First-principles data

[r2SCAN+rVV10 shifted to the HSE06 gap] AgZn2GaTe4 [No. 121]: refractive index at 589 nm (E ⊥ c) = 3.34, index of refraction along c at a wavelength of 589 nm = 3.32
[r2SCAN+U] Ba2Nb3WO12 [R-3m]: Néel temperature = 5.5 K, magnetic ordering temperature in the mean-field approximation = 7.5 K, paramagnetic Curie–Weiss temperature = -7.5 K, spin-wave bandwidth = 3.9 meV, fastest spin-wave speed = 3.5 km s⁻¹, smallest spin wave velocity = 1.8 km s⁻¹
[DFT-r2SCAN] NbFeNi2 [No. 139]: L* = 80, CIE 1976 a* coordinate = -1, CIELAB b* (+ yellow, − blue) = 0.00, chroma C* = 1
[DFT-r2SCAN] YV6Sn4 [No. 166]: V–V nearest-neighbor distance = 2.53 Å, minimum V–Sn interatomic distance = 2.75 Å, minimum Y–Sn interatomic distance = 2.91 Å
[DFT-r2SCAN] La2CoGa4Sn2 [No. 139]: tin electric field gradient (Vzz) = 0.56 ×10²¹ V/m², Sn-site field-gradient asymmetry parameter = 0.71
[r2SCAN+rVV10 shifted to the HSE06 gap] C15H15BrN4 [P21/m]: 589 nm refractive index for polarization 6° off the c-axis = 1.60, refractive index at 589 nm nearly normal to the bc plane = 1.89, refractive index at 589 nm for light polarized along b = 2.03
[DFT-r2SCAN] Zr2RhPt3Si4 [No. 115]: mean imaginary dielectric constant ε₂ due to interband transitions at wavelengths of 800 to 2500 nm = 23
[r2SCAN+rVV10] CsSrAg2Te4 [No. 107]: volume = 31.8 A^3/atom